Task: estimate the HSE06 hybrid DFT result for Hg$_2$OF$_2$ (No. 12).
Answer: energy of formation -1.02 eV per atom

Q: What does r2SCAN meta-GGA give for Ge$_5$Te$_6$ (No. 12)?
A: The energy of formation is 0.01 eV per atom.

Q: What does r2SCAN meta-GGA give for Ba$_2$LaCu$_2$CoO$_7$ (No. 46)?
A: The energy of formation is -2.14 eV per atom.

Q: What does r2SCAN meta-GGA give for Ag$_{16}$Cu$_8$RhP$_7$Se$_{32}$ (No. 1)?
A: The energy of formation is -0.17 eV per atom.